formula, case, functional, remark, result
ferroelectric Pca2_1 Hf₀.₅Zr₀.₅O₂(001) film sandwiched between Mo(110) electrodes under short-circuit conditions, "8 cation planes thick, ordered alloy, bcc Mo strained to fit the film, abrupt single-domain model, polarization counted from cubic fluorite, with Ta in place of all the outermost cations and 1/2 O added for each outermost cation at its top interface", TASK on r2SCAN+rVV10 geometries, not checked against measurements, "up-minus-down polarization difference in n-type SBH, averaged over both electrodes -0.33 eV"
"Yb:ZrO₂ in the antipolar Pbca phase, 12.5 cation% Yb, with compensating V_O on 3.12% of O sites", "zero stress, one Zr₂₈Yb₄O₆₂ special quasirandom structure (SQS)", r2SCAN+rVV10, not checked against measurements, shortest lattice parameter of the pseudocubic cell 5.083 Å; second-longest pseudocubic lattice parameter 5.127 Å; longest edge of the pseudocubic cell 5.253 Å
hydroxylated wurtzite ZnO(0001) with 5.6 bridging OH/nm², "reaction O-InMe2* + H2O → O-InMe(OH)* + CH4 (co-reactant's ligand exchange; following O-H* + InMe3 → O-InMe2* + CH4; the grafted In is bonded to one O and one OH of the surface), slab model with a 1.08 nm² lateral cell", r2SCAN+rVV10, the polar slab has an unscreened field, net Bader charge of the reacting In atom at the saddle point 1.60 e; net Bader charge of the reacting C atom at the saddle point -0.41 e; net Bader charge of the reacting O atom at the saddle point -1.25 e; net Bader charge of the reacting H atom at the saddle point 0.42 e
reduced-density amorphous InGaZnO₄ (ρ = 4.75 g cm⁻³), "O atom (bonded to 1 In and 2 Ga at 1.85 to 2.04 Å), defect-free quenched configuration #3", LAK on r2SCAN geometries, such values missed their lab check; a learned potential made the glass, ¹⁷O NMR quadrupolar coupling parameter C_Q 5.07 MHz